First-principles data

Task: estimate the B2GP-PLYP-D3(BJ)//ωB97X-D3(BJ) result for cleavage of the AsF3–F bond in gas-phase AsF4 (remark: not checked against measurements).
Answer: BDE at 0 K 1.42 eV

Q: What does DD-RSH-CAM give for a Sb substitutional on B (SbB) in zinc-blende BP (F-43m) (remark: a further charge may be stable)?
A: The highest thermodynamically stable charge state is 2 e and the lowest stable net charge is 0.00 e.

Task: estimate the HSE06 hybrid DFT result for a Na substitutional on Al (NaAl) in alpha-Al2O3 (R-3c) (in its lowest form at each charge) (remark: the supercell may bias an open shell's anisotropy; not checked against measurements).
Answer: (-1/-2) charge transition level above the VBM at -1.5% hydrostatic volume change 1.538 eV, (-1/-2) charge transition level above the VBM at +1.5% hydrostatic volume change 1.516 eV, ε(-1/-2) − E_VBM at -2% biaxial (001) strain 1.559 eV, ε(-1/-2) − E_VBM at +2% biaxial (001) strain 1.295 eV, Fermi level above EV at which the stable charge state changes between -1 and -2, for the lowest-energy defect orientation at -1% strain under uniaxial stress along [100] 1.551 eV and Fermi level above EV at which the stable charge state changes between -1 and -2, for the lowest-energy defect orientation at +1% strain under uniaxial stress along [100] 1.514 eV

Task: estimate the LC-ωPBE-D3(BJ)/SMD//B3LYP-D4 result for the H3PO4-promoted aqueous-phase hydrolysis of the Si-O linkage in the Si(OH)3-OSiH3 cluster representing SiO2 (3 further explicit waters, etchant at 1 mol/L, an alternative to the lowest path found, associative path) (remark: this method missed its lab check).
Answer: largest free energy barrier at 25 °C measured from the reactants or any preceding minimum 83.2 kJ/mol

Q: What does r2SCAN on r2SCAN+rVV10 geometries give for one NH3 molecule in low-density a-SiO2 (remark: not checked against measurements; the glass is a bond-switching model; in some cells the top is approximate, as no saddle converged, or what the saddle joins is unconfirmed, or a lower path may be missing, or one of the path's saddles is unconfirmed, so the barrier may be too low)?
A: The median permeation barrier over 5 cells (highest point on the lowest-barrier path through the glass, relative to the free gas) is 0.01 eV and the migration barrier from the lowest-energy site to the highest saddle point on the most favorable path through the glass, median across 5 simulation cells is 0.66 eV.

Task: estimate the rev-vdW-DF2 result for the reaction AlH(CH3)2* → AlH(CH3)* + CH3* on Al/Sc-terminated Al3Sc(111) (remark: this method missed its lab check).
Answer: activation barrier relative to the adsorbed reactant 0.45 eV and transition-state energy referenced to the vapor-phase reactant -1.17 eV

Task: estimate the RPBE//r2SCAN+rVV10 result for the etch step (*N)2SiF2 + HF(g) + H2O(g) → (*N)SiF3 + *NH + H2O(g) (HF breaking the Si-N back bond, with H2O as the proton's relay; once the site has reacted with 1 HF) on a-Si3N4 with coverages of 4.3 nm⁻² for F and 4.3 nm⁻² for NH (at the Si that starts bonded to F at 1.58, F at 1.58, N at 1.72 and N at 1.74 Å, whose 1.72 Å bond breaks, 1.16 nm² cell) (remark: not checked against measurements; one patch of a glass that a learned potential made; one site of one small amorphous model; the surface is metastable, as it has a lower form).
Answer: energy of co-adsorption of both molecules prior to reaction (exothermic negative) -0.51 eV and energy of the separated products relative to the separated reactants for the best site found -1.19 eV

Q: What does r2SCAN meta-GGA give for an O atom (bonded to 3 In; to 4 In without the defect; 2.15 Å from the defect) at interstitial H (charge -1; as a hydroxyl; nearest metals Zn at 2.4 Å, In at 2.6 Å, In at 2.6 Å, In at 3.0 Å and In at 3.0 Å) in In-Ga-Zn oxide (amorphous, 4:2:3 metal atomic ratio) (remark: such values missed their lab check; a learned potential made the glass; it may ionize in a larger cell; metals trap two of the electrons, and in HSE06 such forms are almost never as stable as charge +1; includes a lasting rearrangement of the glass)?
A: The ¹⁷O QCC (C_Q) is 4.37 MHz and the asymmetry parameter η of the electric field gradient tensor is 0.59.

Q: What does r2SCAN ΔSCF on r2SCAN+rVV10 geometries give for a surface Si atom (bonded to 3 Co and 3 Si, and to O of the adsorbate; 0.1 Å below the adsorbate-free surface's top heavy atom) beside intact adsorbed EtOH on CoSi2(111) without adsorbates, its outer trilayer consisting of one Co plane between two Si planes (coverage 0.91 per nm²) (remark: its lab check passed, but had no case like this)?
A: The Fermi-referenced Si 2p3/2 XPS binding energy calibrated to a single measured peak is 99.66 eV, the Si 2p3/2 core-level shift with respect to the substrate line is 0.27 eV, the Si 2p3/2 BE shift from the substrate line (initial-state part only) is 0.31 eV and the Si 2p3/2 XPS shift due to final-state effects, measured from the substrate's own peak is -0.04 eV.

Q: What does PBEsol at r2SCAN's lattice give for a N–F defect pair (NO–FO) in ordered Hf0.5Zr0.5O2 (Pc) (polar orthorhombic phase, Hf and Zr in alternate (001) planes, charge +2, at a 3-fold site of O, C1 symmetry) (remark: the structure may be metastable in r2SCAN)?
A: The N-O bond distance at the defect site is 1.522 angstrom and the mean separation of the defect's fluorine atom from 2 neighbouring hafnium atoms is 2.196 angstrom.

Task: estimate the ωB97X-D3(BJ) result for the transition state of the gas-phase reaction RuO4 + cyclo[NHSiH2NHSiH2] → RuO3(cyclo[NSiH2NHSiH2])(OH) (singlet path; second reactant: a molecular model of a silazane ring of two Si; surface modeled: silicon nitride) (remark: spin-contaminated).
Answer: modulus of the imaginary frequency ω‡ 1458 cm⁻¹, Hirshfeld charge of the first reactant fragment 0.01 e and magnitude of the net spin population on the first reactant's atoms 0.14

Q: What does PBEsol at r2SCAN's lattice give for a N-on-O antisite defect (NO) in sinoite (Si2N2O) (charge -1, Cs symmetry, local vibrational mode: the highest of 2, an asymmetric Si-N-Si stretch) (remark: its lab check passed, but had no case like this)?
A: The vibrational frequency in the harmonic approximation is 1281 cm⁻¹.

Q: What does transition-state theory on r2SCAN+rVV10 give for the reaction Si-Si + NH3 → Si-NH2 + H-Si of one molecule with one Si-Si bond in hydrogenated amorphous SiC with 42 atomic percent hydrogen (simulated as Si40C44H60) (at one 2.39 Å bond picked for a low product, with the attacked Si bonded to 1 H, 2 C and 1 Si, and the leaving Si to 2 C and 2 Si at angles of 95°, 115° and 130° to the bond) (remark: not checked against measurements; the glass is a bond-switching model; other bonds change too; no tunnelling or back reaction)?
A: The lg A at 900 °C (prefactor A in s⁻¹, incl. ZPVE contribution) is 13.3.

Q: What does r2SCAN+rVV10 give for the reaction BH2* → BH* + H* (decomposition of an adsorbed fragment; the group's H moves to a surface Si atom that is three or more bonds from its site, and its B atom bonds to a surface Si atom that is two bonds from its site) at the two atoms of one dimer (Si-BH2 and Si-H) on otherwise clean 2×1-reconstructed Si(001) under an in-plane strain of +1.5% (2.44 nm² cell) (remark: a bare dimer is flat rather than buckled in some state; on this stretched face a flat dimer may be lower; other bonds change too; the surface rearranged as it relaxed)?
A: The ZPE correction to Ea is -0.12 eV and the change in the calculated reaction energy on including ZPE is 0.01 eV.

Task: estimate the HSE06 on r2SCAN geometries result for an O atom (bonded to 1 In, 1 Ga and 1 Zn; 3.48 Å from the defect) at interstitial H (charge -1; as a hydroxyl; nearest metals Zn at 2.5 Å, Zn at 2.5 Å, Zn at 3.2 Å, Ga at 3.6 Å and In at 3.6 Å) in low-density non-crystalline InGaZnO4 (mass density 4.75 g/cm³) (remark: such values missed their lab check; a learned potential made the glass; metals trap two of the electrons, and in HSE06 such forms are almost never as stable as charge +1).
Answer: ¹⁷O QCC (C_Q) 4.91 MHz

Q: What does RPBE give for fcc Ir Σ3 (331)/(5 5 11) [1-10] asymmetric tilt grain boundary (remark: not checked against measurements)?
A: The work of separation per unit area is 4.26 J m-2.

Task: estimate the ωB97X-D3(BJ) result for gaseous HfF3Cl (name: chlorotrifluorohafnium).
Answer: q_Hirshfeld(Hf) 0.96 e, Hirshfeld charge on each F atom -0.26 e and q_Hirshfeld(Cl) -0.19 e

Q: What does DFT (PBEsol) give for anatase TiO2 with 1 Ti replaced by Ce in a supercell of 16 formula units (stress-free, space group C2, the ideal anatase cell's axes a ≤ b) (remark: the same calculation in PBEsol on the r2SCAN+rVV10 structure missed its lab check)?
A: The aa component of the electronic dielectric tensor is 6.78, the high-frequency dielectric constant along b is 6.78 and the high-frequency dielectric constant along c is 6.22.

Q: What does optB88-vdW//rev-vdW-DF2 give for AlCl* + H* -> Al* + HCl* on CoAl(110) (Al/Co termination) (remark: this method puts whole depositions too far uphill)?
A: The reaction energy for separately adsorbed reactants and products is 2.51 eV.

Q: What does LAK + Boltzmann transport with a constant mean free path give for BaMg2 (P63/mmc) (r2SCAN structure) (remark: the same calculation in r2SCAN missed its lab check; so anisotropic that a polycrystal's value can lie far from the mean)?
A: The apparent Hall density at T = 295 K based on the magnitude of the average RH is 0.913 ×10²² cm⁻³ and the Hall mobility per nanometre of carrier mean free path (T = 295 K) is 2.90 cm²/Vs.

Task: estimate the HSE06 on r2SCAN geometries result for an O atom (bonded to 1 In and 2 Zn at 1.91 to 2.08 Å) in In-Ga-Zn oxide (amorphous, 5:1:6 metal atomic ratio) (defect-free, quenched sample 2) (remark: such values missed their lab check; a learned potential made the glass).
Answer: ¹⁷O QCC (C_Q) -3.38 MHz

Q: What does DLPNO-CCSD(T)/CBS//B3LYP-D4 plus ωB97M-V/SMD solvation give for the aqueous reaction HOOCCOOH + Zn(OH)(OIn(OH)2(H2O))(H2O)2 → Zn(OH)(OC(O)(C(O)(OH)))(H2O)2 + In(OH)3(H2O) (undissociated molecules at 1 mol/L in pure water, no explicit solvent) (remark: checked against only a few measurements)?
A: The ΔG of reaction (25 °C) is -10.7 kJ/mol.

Task: estimate the transition-state theory on RPBE with PBEsol's prefactor result for an isolated Rh adatom at an Ag-alloyed A-type step edge on Rh(111) (Ag in alternate edge sites) (remark: the same calculation in r2SCAN+rVV10 missed its lab check on barriers; the adatom is metastable, as it's lower once it enters or rearranges the surface; the added element's arrangement is assumed; the prefactor is assumed, and may be tenfold off).
Answer: frequency per pathway of exchange descent at the step edge at 25 °C 2.3e+06 s⁻¹, frequency per pathway of exchange descent at the step edge at 100 °C 3.7e+07 s⁻¹, frequency per pathway of exchange descent at the step edge at 250 °C 8.9e+08 s⁻¹ and frequency per pathway of exchange descent at the step edge at 400 °C 5.2e+09 s⁻¹

Q: What does DFT (PBEsol) give for Nb2 cluster on Cu(111) (lowest form found, unreacted with the surface) (remark: the same calculation in r2SCAN+rVV10 missed its lab check)?
A: The energy gain per atom on clustering of isolated adatoms (positive if clustering is favorable) is 1.52 eV, the energy to remove one atom from the cluster as an isolated adatom is 3.04 eV and the energy per atom relative to the bulk metal is 2.24 eV.